reaction RuO4* → RuO3* + O* on Al-terminated RuAl(100) precovered with 4.7 C2H5 per nm², simulation cell of 1.07 nm² in the surface plane
functional: harmonic transition-state theory on r²SCAN+rVV10//rev-vdW-DF2
remark: the same calculation in rev-vdW-DF2 missed its lab check on clean surfaces' barriers; the layer rearranges into a higher form than its reference, and a lower one may exist; only an estimate, as no saddle converged; may be too fast, as any rise to the separated fragments isn't counted
log₁₀ of the forward rate constant kf (s⁻¹) at 200 °C: 9.6
log₁₀ of the forward rate constant kf (s⁻¹) at 300 °C: 10.1
log₁₀ of the forward rate constant kf (s⁻¹) at 400 °C: 10.5
log10 of the reactive sticking probability at 300 °C, assuming no blocking by the layer: 0.0

wurtzite gallium mononitride (space group P63mc, hexagonal), Au_Ga, lowest-energy structure taken separately for each charge
functional: HSE06 hybrid DFT
remark: not checked against measurements
lowest principal value of the elastic dipole tensor for q = -1, EF = E_VBM (positive = expansive): 9.0 eV
middle principal elastic dipole moment at charge -1, Fermi level at VBM (sign convention: positive expands the crystal): 11.3 eV
P1 in the -1 charge state for EF = Ev (elastic dipole principal values ordered P1 ≥ P2 ≥ P3, positive for dilatation of the crystal): 11.3 eV

interstitial oxygen in amorphous Ga2O3, where at net charge 0 the defect is a peroxide dumbbell, its two O ends bound to Ga at 1.97/1.98 Å and 1.94/1.95 Å respectively
functional: DD-PBE0
remark: a learned potential made the glass; not checked against measurements, and a related check on crystals missed; one site in one model
(0/2-) defect level below the bottom of the conduction band: 2.08 eV
(0/2-) defect level above the top of the valence band: 2.80 eV

Si dangling bond back-bonded to three O atoms near the Si(001)/SiO2 interface, model 4, 3.8 Å into the amorphous SiO2 from interface 1, total charge 0, reaction: Si• + H2 → Si-H + H
functional: LC-ωPBE
remark: one path at one site in one model; the same calculation in HSE06 missed its lab check
barrier for the forward reaction: 0.44 eV
activation energy for the reverse reaction, Ea,r: 0.26 eV
EFS − EIS: 0.18 eV

diamond-cubic germanium, N_Ge, spin-polarized, total moment 0 μB at charge state +1 and 1 μB at charge state 0
functional: HISS
remark: such values missed their lab check
spectral width of the emission at T = 0 K (e⁻ capture, initial q = +1): 0.06 eV
emission linewidth at 0 K for hole capture by the 0 charge state: 0.06 eV

low-density amorphous InGaZnO4 (4.75 g/cm³), In atom (bonded to 4 O; to 5 O without the defect; 2.32 Å from the defect) at an O vacancy (charge +2; the missing O was bonded to 1 In and 2 Zn; nearest metals In at 2.3 Å, Zn at 2.5 Å, Zn at 2.8 Å, Ga at 3.2 Å and Ga at 3.4 Å)
functional: LAK on r²SCAN geometries
remark: such values missed their lab check, which had only other elements; a learned potential made the glass
QCC C_Q for In-115: 456 MHz

OH-terminated amorphous SiO2 (4.1 OH nm⁻²), O atom (in Cl2MoO; bonded to Mo) of the adsorbed product of the step O-H* + O-MoOCl3* → (O)2MoOCl2* + HCl (earlier: MoOCl4 binds at O-H and loses Cl as HCl), 0.69 nm⁻² coverage
functional: PBEsol ΔSCF on r²SCAN+rVV10 geometries
remark: its lab check passed, but had no case like this; one small patch, and a learned potential made the glass; the surface is metastable, as it has a lower form; the product may have lower forms
O 1s BE (vs. E_vac of the adsorbate-free surface, one-point calibration to experiment): 538.09 eV
XPS chemical shift of O 1s from the substrate component: -0.07 eV

gaseous WCp2H, name: bis(cyclopentadienyl)hydridotungsten
functional: binary-encounter-Bethe (BEB) theory on Hartree-Fock orbitals with an ωB97M-V threshold
remark: not checked against measurements; Hartree-Fock's electronic state may differ from DFT's
total electron-impact ionization cross section Q_ion(50 eV): 27.0 Å²
total electron-impact ionization cross section Q_ion(70 eV): 28.1 Å²
total electron-impact ionization cross section Q_ion(100 eV): 27.1 Å²
total electron-impact ionization cross section Q_ion(200 eV): 21.3 Å²
total electron-impact ionization cross section Q_ion(500 eV): 12.4 Å²
total electron-impact ionization cross section Q_ion(1000 eV): 7.49 Å²

gas-phase dissociative ionization e⁻ + GeMeF → GeMe + F⁺ + 2 e⁻
functional: PBE0-D3(BJ)//ωB97X-D3(BJ)
remark: not checked against measurements
thermochemical threshold Eth(0 K): 22.74 eV

single Cl atom adsorbed on free-standing pentagonal PdSe2 monolayer
functional: rev-vdW-DF2
remark: such values missed their lab check
(1+/0) defect level above the top of the valence band: -0.19 eV
donor ionization energy (1+/0): 1.58 eV
(+1/0) charge transition level relative to the vacuum level: -5.78 eV
acceptor ionization energy (0/1-): 0.86 eV
(0/1-) defect level below the bottom of the conduction band: 0.53 eV
(0/-1) charge transition level relative to the vacuum level: -4.74 eV

bare (110) face of tungsten, reaction HfCp(NMe2)3 → Hf(C5H5)(NMe2)2* + NMe2* (HfCp(NMe2)3 = (cyclopentadienyl)tris(dimethylamido)hafnium) at a full inhibitor layer of butanoic acid (bound by nPrCOOH → C4H7O* + O* + ½ H2; 4.0 per nm²), surface cell area 1.48 nm², p = 10 Pa
functional: transition-state theory on rev-vdW-DF2//r²SCAN+rVV10
remark: not checked against measurements; from a constrained structure, not a true saddle; the final products' energy is unknown; with estimated vibrations
log10(net TOF / s⁻¹) at 150 °C, without competing reactions: -37.8
log10(net TOF / s⁻¹) at 250 °C, without competing reactions: -31.9
log10(net TOF / s⁻¹) at 350 °C, without competing reactions: -27.9

Te-substituted Pca2₁ ZrO2, 6.25% of cation sites, zero stress, single Zr30Te2O64 SQS, homogeneous polarization switching via the tetragonal phase
functional: DFT (PBEsol)
remark: the same calculation in r2SCAN+rVV10 missed its lab check; real films switch at far lower fields
intrinsic coercive field for forward switching, from the steepest slope of the energy path: 15.7 MV/cm
homogeneous-switching coercive field from the path's steepest slope, backward: 15.7 MV/cm

gas-phase dissociative electron attachment e⁻ + SnMeF → SnMe⁻ + F
functional: PBE0-D3(BJ)//ωB97X-D3(BJ)
remark: not checked against measurements
thermochemical threshold Eth(0 K): 4.02 eV

NiAl(110) slab, initially bare, with S surface coverage of 17.3 atoms per square nanometre, removal of one surface atom as Ni(g), lateral cell area of 0.92 nm²
functional: r²SCAN+rVV10
remark: not checked against measurements; a rebuilt layer, which a real surface needn't reach; an upper bound; r2SCAN+rVV10's magnetism here may be an artefact
E_removal (easiest site found, any ligands from the surface): 4.87 eV

SiH* on NiSi(010) (Ni/Si termination, cell with b < a < c)
functional: rev-vdW-DF2
minimum bond length from adsorbed-species silicon to surface nickel: 2.30 Å
shortest adsorbate-surface Si-Si bond length: 2.40 Å
d_Si–H of the adsorbed species: 1.50 Å

initially bare β-Si3N4(10-10), after adsorbing 9.1 Cl per nm², 1.32 nm² cell
functional: r²SCAN+rVV10
remark: a rebuilt layer, which a real surface needn't reach
ΔV_vac relative to the unmodified surface, referenced to the bulk-like potential in the slab interior: 0.04 eV

gas-phase reaction TiCl4(SMe2) → TiCl4 + Me2S
functional: a collision-limit estimate on PBE0-D3(BJ)
remark: not checked against measurements
upper bound on log10(k∞/s⁻¹) at 200 °C: 11.9
upper bound on log10(k∞/s⁻¹) at 300 °C: 13.0

aqueous-phase Si–N bond breaking by H3PO4 in silicon nitride modeled by the SiF3-NHSiH3 cluster, 3 additional explicit water molecules, 1 M etchant, associative mechanism
functional: DLPNO-CCSD(T)/CBS//B3LYP-D4 plus ωB97M-V/SMD solvation
remark: this method missed its lab check; the change with temperature is unreliable; ωB97M-V's Si-N barriers are far below those from measured etch rates
decadic logarithm of the Eyring–Polanyi rate per bond in s⁻¹ at 80 °C with etchant at 1 mol dm⁻³: 5.4
decadic logarithm of the Eyring–Polanyi rate per bond in s⁻¹ at 160 °C with etchant at 1 mol dm⁻³: 4.9

aqueous conversion of [Zn(C4H2O4)(H2O)5] (octahedral, singlet, ligand bound by 1 carboxyl O) to [Zn(C4H2O4)(H2O)4] (trigonal bipyramidal, singlet, ligand bound by 1 carboxyl O), balanced by liquid water; ligand, in any protonation state: maleate
functional: LC-ωPBE-D3(BJ)/SMD//B3LYP-D4 with no outer waters
remark: not checked against measurements
standard Gibbs energy change (ΔG°, 25 °C): 5.4 kJ/mol

diamond cubic elemental silicon (space group Fd-3m, cubic), (Ni_i + Al_Si) complex, charge 0, spin 1/2, about Cs symmetry, nucleus: Si with 4 Si at 2.34 to 2.45 Å and 1 Ni at 2.38 Å, 2.38 Å from the atom with the most spin, mean of 2 alike
functional: DD-PBE0 on HSE06 geometries
Voronoi spin population of the atom: 0.007 electrons

RhI* → Rh* + I* dissociation on Si-terminated RhSi(011) (MnP type, axes b < a < c)
functional: optB88-vdW//rev-vdW-DF2
remark: this method puts whole depositions too far uphill
ΔEr (each adsorbed species calculated separately): 0.59 eV

moly disilicide (space group I4/mmm, tetragonal), C11b, triaxial tension, σ1 = σ2 = σ3
functional: RPBE
remark: not checked against measurements
ideal hydrostatic tensile strength (first maximum of the true stress): 29.7 GPa
nominal mean linear strain at the stress peak: 12 %

isolated neutral B–Ca atom pair, lowest-lying state found, classical elastic scattering, repulsive part of the interaction, vs. relative kinetic energy
functional: scalar-relativistic CCSD(T)
remark: not checked against measurements
transport cross section at 100 eV: 2.01 Å²
transport cross section at 300 eV: 1.05 Å²
transport cross section at 1000 eV: 0.410 Å²
transport cross section at 3000 eV: 0.155 Å²

O in-diffusion saddle point for the mixed Al–Ir termination of IrAl(110), 2.0 O/nm², most stable subsurface site at depth ≤ 2.15 Å ↔ most stable site at depth 2.15–4.3 Å
functional: rev-vdW-DF2
remark: a whole plane shifted sideways, so it may depend on the slab's size
max. host atom displacement: 0.56 Å
host-lattice distortion energy E_dist: 2.11 eV